crystal  case  method  remark  shortest bond from adsorbate Co to surface Al [Å]  shortest bond from adsorbate C to surface Co [Å]  shortest bond from adsorbate H to surface Co [Å]  longest Co-N bond length within the adsorbate [Å]  longest C-N bond length within the adsorbate [Å]  C-H bond length within the adsorbate [Å]
Co(CH3N(CH2)CH2CH2N(CH3)CH3) adsorbed on Al/Co-terminated CoAl(110) precovered with 5.5 AlCl per nm²  0.91 nm² cell  rev-vdW-DF2  an adsorbed state may be short-lived  2.52  2.01  1.72  2.20  1.50  1.15